First-principles data

CaCl$_2$ in #166; vdW-DF-C09; elastic tensor component C$_{33}$ 19.49 GPa; elastic tensor component C$_{44}$ 12.34 GPa; Hill-averaged Poisson ratio 0.286